{"compound": "gallium zinc oxide (amorphous, 1 Ga per 1 Zn)", "system": "Ga atom (bonded to 4 O; 3.22 Å from the defect) at an O vacancy holding one H (charge -1; as H on metal; the missing O was bonded to 1 Ga and 3 Zn; nearest metals Zn at 1.7 Å, Zn at 1.9 Å, Ga at 2.2 Å, Zn at 2.6 Å and Ga at 3.2 Å)", "method": "r²SCAN", "remark": "not checked against measurements; a learned potential made the glass; metals trap two of the electrons; without the cell's charged background, about 0.2 eV higher per unit of positive charge; with the core hole its sign may differ", "Ga 1s BE shift (initial state only) vs. mean Ga BE of the defect-free film [eV]": -0.33, "initial-state Ga 1s core-level binding energy shift relative to the same atom in the defect-free structure [eV]": -0.13}